First-principles data

[B3LYP] ordered Sn0.2Si0.8C (P3m1, no. 156), (11-20) in-plane biaxial strain of +1%: calculated band gap = 2.0 eV
[PBEsol+D3(BJ)] InGaO3 (R32), -0.75% biaxial strain in the (10-10) plane: calculated band gap = 1.3 eV; vs experimental value: unstrained InGaO3 (β-Ga2O3 type, C2/m): band gap 3.3 eV (approximate)
[LDA] 1T-hafnium diselenide (P-3m1, no. 164), applied [11-20]–[0001] shear of +1.5% (remark: doubtful: the gap is so narrow that the bands may be crossed or inverted): calculated band gap = 0.1 eV; vs experimental value: unstrained HfSe2 (CdI2 type, P-3m1): band gap 1.13 eV (indirect, optical absorption)
[GW (G0W0@PBE)] Mo2SSe3 (P3m1): calculated band gap = 1.0 eV
[LDA] B2 CoAl (Pm-3m), at 6 GPa: calculated band gap = 0.0 eV; vs experimental value: CoAl (Pm-3m) at ambient pressure: band gap 0 eV (metallic, no gap)
[WC] HfSSe (P3m1, no. 156), -3.6% biaxial strain parallel to (0001), zero out-of-plane strain: calculated band gap = 0.0 eV
[LDA] CoGeRu3Si3 (Pm, no. 6), constrained to the CoPt3GeSi3 lattice: calculated band gap = 0.0 eV
[SCAN] RbNi4In6 (P-6m2), on the lattice of RbAu4In6: calculated band gap = 0.0 eV
[GGA-PBE] rutile-type tungsten dioxide, (001) in-plane biaxial strain of +0.8%: calculated band gap = 0.0 eV
[GGA-PBEsol] HgSTeZn (P3m1, no. 156), (0001) in-plane biaxial strain of +0.75%: calculated band gap = 0.0 eV
[PBE+D3] AlInO3 (R3c, no. 161): calculated band gap = 2.3 eV
[HSEsol] SSe2Sn2Te, free-standing 2D crystal, both in-plane lattice constants changed by +0.75%: calculated band gap = 0.0 eV